{"formula": "Al(hfac)(CH3)2 adsorbed on Rh(100)", "case": "hfac: hexafluoroacetylacetonate", "xc": "rev-vdW-DF2", "length of the O–C bond in the adsorbed state [Å]": 1.39, "longest C–C bond in the adsorbed species [Å]": 1.53, "d_max(C-F) within the adsorbate [Å]": 1.36}